formula  case  theory  remark  lg θ$_{eq}$ for molecular adsorption at 250 °C, with no reactions considered
amorphous Si$_{3}$N$_{4}$ with 4.3 NH$_{2}$ and 4.3 NH per 100 Å² of surface  Mo(CO)6 adsorbed on a full inhibitor layer of pivalic acid (bound by tBuCOOH + NH2* → C5H9O2* + NH3; 3.4 per nm²), less one molecule per cell,, surface cell area 1.16 nm², p = 10 Pa  transition-state theory on optB88-vdW//r²SCAN+rVV10  not checked against measurements; one patch of a glass that a learned potential made; the slab has a lower form; with estimated vibrations  -5.5
bare Mo(110) slab  H2 adsorbed on a full inhibitor layer of acetic acid (bound by AcOH → C2H3O* + O* + ½ H2; 3.9 per nm²), surface cell area 1.54 nm², p = 10 Pa  transition-state theory on rev-vdW-DF2//r²SCAN+rVV10  r2SCAN+rVV10 missed its lab check on layers' densities and losses  -7.4